Calculated properties

## Sb_Ru substitutional defect in amorphous Ru₇₂B₂₈, mean over sites
PBEsol on r2SCAN geometries results
remark: not checked against measurements; a learned potential made the glass; only 1 site gave a value; sites were chosen for an easy hop of the host's atom
energy barrier for hopping into an adjacent Ru vacancy: 0.61 eV